Compound  Symmetry  Case  Theory  Remark  Substitution energy [eV]
monoclinic arsenic triselenide  C2/m, no. 12  Ti incorporated on the As sublattice (Ti_As) (3-fold site), 1 in 12  rVV10  doubtful  -1.82
HfZrSn2Se8  P-3m1  As substituting for Se (site 2 of 4), 1 in 24  rev-vdW-DF2  doubtful  1.51